Task: estimate the r²SCAN ΔSCF on r²SCAN+rVV10 geometries result for a C atom (in a molecule with no bond to the surface; bonded to 2 H and 2 C; one of 2 alike) of intact adsorbed BuNH2 on α-cristobalite SiO₂(101) surface with 4.9 single silanol groups per nm² (θ = 0.61 nm⁻²) (remark: its lab check passed, but had no case like this).
Answer: C 1s binding energy (referenced to the vacuum level of the adsorbate-free surface, calibrated to one measured line) 290.23 eV